Calculated properties

| Compound | Symmetry | System | Functional | Remark | Result |
|---|---|---|---|---|---|
| BaAg2O4 | I4_1/a, tetragonal | CB electrons | r2SCAN + SOC | The undoped crystal's own electrons and holes change the coefficient by 10 μV/K or more up to 10¹⁹ per cm³ at 900 K, and the second set's often at heavier doping and lower temperature too. Those values hang on the gap, and on giving electrons and holes the same relaxation time. r2SCAN usually makes a gap too narrow. HSE06 gives these bands a gap of 2.45 eV; The electrons are so heavy that they may hop rather than move in bands, which the calculation assumes | S (900 K, doping 1e+18 cm⁻³) -200 uV/K; S (900 K, doping 1e+19 cm⁻³) -648 uV/K; S (900 K, doping 1e+20 cm⁻³) -478 uV/K; S (900 K, doping 1e+21 cm⁻³) -280 uV/K |
| Nb2PdS5 | C2/m, monoclinic | CB electrons | HSE06 + SOC | - | (PF/τ)_max (300 K) 1.1 ×10¹⁰ W/(m K² s); (PF/τ)_max (600 K) 3.7 ×10¹⁰ W/(m K² s); (PF/τ)_max (900 K) 5.4 ×10¹⁰ W/(m K² s) |